Q: What does RPBE give for a nickel adatom on aluminum (110) (remark: the same calculation in r2SCAN+rVV10 missed its lab check on barriers; the adatom is metastable, as it's lower once it enters or rearranges the surface)?
A: The hopping barrier along the easiest diffusion direction is 0.620 eV, the E_d (hopping, second easiest direction) is 1.249 eV and the exchange-mechanism migration barrier of the adatom at the surface is 0.470 eV.

Task: estimate the RPBE result for an isolated S adatom on the clean (010) surface of NiSi (space group Pnma, shortest axis b) (remark: the same calculation in r2SCAN+rVV10 missed its lab check on barriers; probably depends on the cell's size; the thin slab distorts; the surface is metastable, as it has a lower form).
Answer: hopping barrier along the easiest diffusion direction 0.514 eV and E_d (hopping, second easiest direction) 1.116 eV

Q: What does RPBE give for a single W adatom on Cu(100) with Pd in a quarter of its top layer (remark: not checked against measurements; functionals disagree on its spin; the added element's arrangement is assumed)?
A: The hopping barrier along the easiest diffusion direction is 0.730 eV and the exchange-mechanism migration barrier of the adatom at the surface is 0.365 eV.

Task: estimate the RPBE result for a silver adatom on niobium (100) (remark: the same calculation in r2SCAN+rVV10 missed its lab check on barriers).
Answer: hopping barrier along the easiest diffusion direction 0.390 eV

Q: What does r2SCAN+rVV10 give for a single Ga adatom on Ru(0001) (remark: this method missed its lab check on barriers; the program warned about an electronic state)?
A: The hopping barrier along the easiest diffusion direction is 0.169 eV.

Task: estimate the r2SCAN+rVV10 result for a single Ti adatom on V(110) (remark: this method missed its lab check on barriers; the slab's magnetism may be an artefact).
Answer: hopping barrier along the easiest diffusion direction 0.068 eV

Q: What does RPBE give for a single Os adatom on Rh(100) (remark: the same calculation in r2SCAN+rVV10 missed its lab check on barriers)?
A: The hopping barrier along the easiest diffusion direction is 1.311 eV and the exchange-mechanism migration barrier of the adatom at the surface is 0.591 eV.

Task: estimate the GGA-PBEsol result for a lead adatom on silver (111) (remark: the same calculation in r2SCAN+rVV10 missed its lab check on barriers).
Answer: hopping barrier along the easiest diffusion direction 0.059 eV

Q: What does HSE06//r2SCAN+rVV10 give for an isolated Na adatom on a 1T-PtSe2 monolayer (remark: the same calculation in r2SCAN+rVV10 missed its lab check on barriers; the program warned about an electronic state; may depend on the cell and k-mesh)?
A: The hopping barrier along the easiest diffusion direction is 0.098 eV.

Task: estimate the RPBE result for a nitrogen adatom on osmium (0001) (remark: the same calculation in r2SCAN+rVV10 missed its lab check on barriers).
Answer: hopping barrier along the easiest diffusion direction 0.930 eV

Q: What does GGA-PBEsol give for an oxygen adatom on tungsten (211) (remark: the same calculation in r2SCAN+rVV10 missed its lab check on barriers)?
A: The hopping barrier along the easiest diffusion direction is 0.976 eV and the E_d (hopping, second easiest direction) is 1.614 eV.

Q: What does r2SCAN+rVV10 give for an isolated lead adatom supported on monolayer hexagonal BN (remark: this method missed its lab check on barriers)?
A: The hopping barrier along the easiest diffusion direction is 0.159 eV.